Simulation summary

GGA-PBEsol run on SrCaC₄N₄S₄ in C2 finished: bulk modulus = 29 GPa
GGA-PBEsol run on Sr₂Pd₂Au₂SiGe₃ in C2 finished: bulk modulus = 89 GPa
r²SCAN run on Sn₂Pb₉Si in P3m1 finished: bulk modulus = 33 GPa
GGA-PBEsol run on CsZnSbBr₆ in P312 finished: bulk modulus = 14 GPa
PET-OMat-S (machine-learned potential) run on CsTlIn₂Cl₄ in P2/m finished: bulk modulus = 17 GPa
HSE run on Ta₂MoN₃ in R32 finished: bulk modulus = 377 GPa
GGA-PBEsol run on Sr₂Mg₃O₅ in Immm finished: bulk modulus = 111 GPa
PBEsol+D3(BJ) run on Al₄PAs₃ in P-4m2 finished: bulk modulus = 80 GPa
PET-OMAD-S (machine-learned potential) run on SrCd2Al3 in P6/mmm finished: bulk modulus = 54 GPa
HSE run on Ta2CrCo3 in R-3m finished: bulk modulus = 273 GPa
GGA-PBEsol run on SiGe₃N₄ in Pm finished: bulk modulus = 88 GPa
GGA-PBEsol run on TaNbCo₆Al₄ in I4/mmm finished: bulk modulus = 208 GPa
PET-OMat-S (machine-learned potential) run on Pt₂Rh₃Au₄ in Fmm2 finished: bulk modulus = 179 GPa
GGA-PBEsol run on CaScCu2Al2 in P-3m1 finished: bulk modulus = 67 GPa
MACE-MPA-0 (machine-learned potential) run on LaHf₂Al₄ in I4/mmm finished: bulk modulus = 84 GPa
HSE run on YPdZn₂Al in Imm2 finished: bulk modulus = 87 GPa
HSE run on HgMg4S5 in I-4m2 finished: bulk modulus = 59 GPa
r²SCAN run on Pt₂SeS in Fmmm finished: bulk modulus = 130 GPa
GGA-PBEsol run on Pd₄CuIn₃ in P4/mmm finished: bulk modulus = 149 GPa
GGA-PBEsol run on InCu₃O₂ in R-3m finished: bulk modulus = 58 GPa
HSE run on Ca₂FeO₃ in Immm (remark: doubtful) finished: bulk modulus = 117 GPa
HSE run on HfZrPt₂Ga₄ in Amm2 finished: bulk modulus = 158 GPa
GGA-PBEsol run on SrBaO₄ in C2/m finished: bulk modulus = 80 GPa
r²SCAN run on La₂Pd₂PSbO₂ in P4mm finished: bulk modulus = 85 GPa